DFT results

* low cristobalite (silicon dioxide), P-for-Si substitution, 1-in-16 replacement: r²SCAN a-axis lattice constant 4.995 Å, unit-cell parameter c 6.965 Å, average distance from the dopant site to its 4 nearest neighbors 1.537 Å, lattice volume change on a per-atom basis 0.999 %
* Rb2GeAs2 (space group Ibam), neutral As vacancy, 30-atom cell, from the pure elements: AM05 (remark: doubtful: it includes the strain energy of another functional's geometry) formation energy E_f 1.49 eV
* Ba2La4Sb3O2 (space group I4/mmm): PBEsol DOS within ~0.4 eV of E_F 0.425 states/eV per atom, polycrystalline shear modulus in the Voigt-Reuss-Hill approximation 28.90 GPa, VRH Young's modulus 73.80 GPa, C11 103.5 GPa, C12 48.16 GPa, C13 28.22 GPa
* orthorhombic ordered In₀.₄Ga₀.₂Al₀.₄As (space group Imm2), neutral Al-on-As antisite (site 1 of 5), 30-atom supercell: r²SCAN mean radial shift ⟨Δr⟩ of the defect's first neighbours (negative if inward) 0.072 Å, maximum host-atom displacement Δr_max 0.122 Å
* monoclinic Ag₂HgSiSeTe₃ (space group Cm), (010) facet, d_slab = 13.1 Å: r²SCAN EA 4.57 eV
* ordered Hf₀.₂₅Zr₀.₇₅S₂, As-for-S substitution (next to 3 Zr) in a sheet, 1-in-24 replacement: PBEsol E_vac − E_F 6.22 eV
* monoclinic Zr₃W₃N₄ (zirconium tungsten nitride) (space group C2), (100) facet, d_slab = 11.8 Å: r²SCAN mean nearest-neighbor separation 2.102 Å, film thickness measured between the outermost atomic centers 10.51 Å, shortest interatomic contact 2.012 Å
* C15 ZrMo₂: LAK DOS within ~0.4 eV of E_F 0.569 states/eV per atom
* hexagonal intermetallic YCuPb (space group P6₃mc): r2SCAN+rVV10 (remark: doubtful: it includes the strain energy of another functional's geometry) formation energy from the elements -0.53 eV per atom
* B2 thorium monoantimonide, (110) facet, d_slab = 16.2 Å: r2SCAN+SOC DOS within ~0.2 eV of E_F 0.962 states/eV per atom
* orthorhombic intermetallic Pd₄Sn (space group Fdd2), neutral missing Pd atom (12-fold site), 30-atom supercell: HSE06 DOS within ~0.4 eV of E_F 0.362 states/eV per atom
* HfTiS2Se2 (space group P2/m), Sb substituting for Ti, 1 in 4: LDA (remark: doubtful: it includes the strain energy of another functional's geometry) ΔE_sub 3.65 eV
* monoclinic ordered Sr₀.₅Ca₀.₅Mg₂O₃ (space group C2/m): SevenNet-l3i5 (machine-learned potential) Debye temperature derived from elastic moduli 598.3 K
* SC16 gallium(III) arsenide, (001) facet, d_slab = 6.9 Å: PBEsol ionization potential 5.25 eV; vs experimental value: GaAs (F-43m): ionisation energy = 5.4 eV ((001) face, c(2x8) reconstruction, corrected value, ultraviolet photoemission)
* alpha-lead(IV) oxide, Fe-for-Pb substitution, doped with 25% iron: r2SCAN+SOC calculated electronic gap between occupied and empty levels 0.000 eV
* trigonal MgLaPd₂Ge₂ (magnesium lanthanum palladium germanide) (space group P3̄m1), (101̄0) facet, d_slab = 3.7 Å: PBEsol surface energy per unit area 1.52 J/m^2
* MgZrN2 (space group I41/amd), (101) surface, 4.0 Å film: HSE06 (remark: doubtful) calculated minimum direct band gap 2.796 eV
* orthorhombic LaIrGe₂ (lanthanum iridium germanide) (space group Cmcm), (001) facet, d_slab = 6.6 Å: PBEsol DOS within ~0.2 eV of E_F 0.515 states/eV per atom
* tetragonal SrGaSi (strontium gallium silicide) (space group I4₁md), Ba-for-Sr substitution, 1-in-10 replacement: PBEsol DOS within ~0.4 eV of E_F 0.438 states/eV per atom
* tetragonal intermetallic Ti₃Ru₂Au (space group P4/mmm), neutral missing Au atom, 24-atom supercell: r²SCAN mean radial shift ⟨Δr⟩ of the defect's first neighbours (negative if inward) -0.036 Å, maximum host-atom displacement Δr_max 0.061 Å
* tetragonal Hf₂PdH₂ (hafnium palladium hydride) (space group I4/mmm), (101) facet, d_slab = 9.2 Å: r²SCAN surface energy per unit area 1.98 J/m^2
* tetragonal intermetallic SrCo₂Ga₂ (space group P4/nmm), (100) facet, d_slab = 8.3 Å: optB88-vdW total magnetic moment per atom 0.16 μ_B/atom
* rhombohedral intermetallic La₈Rh₃Co (space group R3̄m): PBEsol DOS within ~0.4 eV of E_F 0.977 states/eV per atom
* tetragonal VSnO₄ (vanadium tin oxide) (space group I4₁md), (110) facet, d_slab = 9.2 Å: r²SCAN surface energy per unit area 1.05 J/m^2